At the DFT (LDA) level, 6H-SiC (P63mc) (started as P63mc (form 1)) shows an energy difference ΔE with respect to the Imm2 phase of -663.4 meV atom⁻¹.